Computed values

## low-density a-InGaZnO4 (ρ = 5.53 g/cm³), O atom (bonded to 2 In and 2 Zn; 3.74 Å from the defect) at an O vacancy holding two H (charge +2; as one H on metal and a hydroxyl; the missing O was bonded to 4 In; nearest metals In at 2.3 Å, In at 2.3 Å, In at 2.3 Å, In at 2.6 Å and Ga at 3.6 Å)
DFT (r2SCAN) results
remark: such values missed their lab check; a learned potential made the glass
¹⁷O quadrupole coupling C_Q (eQV_zz/h): 1.08 MHz
electric field gradient asymmetry parameter: 0.31